| formula | case | theory | work function [eV] | observed |
|---|---|---|---|---|
| hcp Pb | (0001) face, 8.8 Å thin film | LDA | 4.32 | Pb (phase not stated): work function 4.25 eV (polycrystal or average over low-index faces) |